Calculated properties

DFT (r2SCAN) gives Co3NiH4 in Pm-3m (remark: doubtful: it includes the strain energy of another functional's geometry) a ΔE_mix vs. Fm-3m NiH and Fm-3m CoH of 32.25 meV/atom.